Simulation summary

Formula & Space group & Case & Functional & Result \\
\hline
monoclinic Cs4C29 & P2/m & wavelength: 633, thickness: 10 & PBEsol & ΔR between polarizations at 633 nm 17 points; CIELAB a* − b* 25 \\
hexagonal PtLuSi & P-6m2 & wavelength: 633, thickness: 10 & PBEsol & ΔR between polarizations at 633 nm 15 points \\
ScIrSi & Pnma & - & r2SCAN & ΔR between polarizations at 633 nm 5 points; avg. imaginary dielectric constant from band-to-band transitions (800–2500 nm) 18.8; mean absorption cross section per unit volume of a small sphere in water at wavelengths from 700 to 1350 nm 4.1 μm² per μm³; mean absorption cross section per unit volume of a small sphere in water at wavelengths from 400 to 700 nm 10.8 μm² per μm³ \\
cubic BiRhLi2 & F-43m & wavelength: 633, thickness: 10 & PBEsol & ΔR between polarizations at 633 nm 0 points; mean absorption cross section per unit volume of a small sphere in water at wavelengths from 400 to 700 nm 28.5 μm² per μm³; mean absorption cross section per unit volume of a small sphere in water at wavelengths from 700 to 1350 nm 10.1 μm² per μm³; avg. imaginary dielectric constant from band-to-band transitions (800–2500 nm) 13.1 \\
tetragonal Nb3KO7 & I-4m2 & wavelength: 633, thickness: 200 & PBEsol & ΔR between polarizations at 633 nm 57 points \\
monoclinic ZnCu14B22O33 & Cm & wavelength: 633, thickness: 10 & r2SCAN & ΔR between polarizations at 633 nm 15 points; mean absorption cross section per unit volume of a small sphere in water at wavelengths from 400 to 700 nm 37.0 μm² per μm³; mean absorption cross section per unit volume of a small sphere in water at wavelengths from 700 to 1350 nm 26.7 μm² per μm³; avg. imaginary dielectric constant from band-to-band transitions (800–2500 nm) 5.1 \\
tetragonal Ni2SrAs2 & I4/mmm & wavelength: 633, thickness: 10 & PBEsol & ΔR between polarizations at 633 nm 24 points; mean absorption cross section per unit volume of a small sphere in water at wavelengths from 400 to 700 nm 23.9 μm² per μm³; mean absorption cross section per unit volume of a small sphere in water at wavelengths from 700 to 1350 nm 7.0 μm² per μm³; avg. imaginary dielectric constant from band-to-band transitions (800–2500 nm) 20.9 \\
tetragonal Bi5Hg2Li3Na2 & I4mm & - & r2SCAN+rVV10 & ΔR between polarizations at 633 nm 62 points \\
orthorhombic AuRa3 & Immm & wavelength: 633, thickness: 10 & r2SCAN & ΔR between polarizations at 633 nm 4 points \\
MgHf3S6 & C2/m & wavelength: 633, thickness: 10 & PBEsol & ΔR between polarizations at 633 nm 8 points; mean absorption cross section per unit volume of a small sphere in water at wavelengths from 400 to 700 nm 10.5 μm² per μm³; mean absorption cross section per unit volume of a small sphere in water at wavelengths from 700 to 1350 nm 15.4 μm² per μm³; avg. imaginary dielectric constant from band-to-band transitions (800–2500 nm) 0.5 \\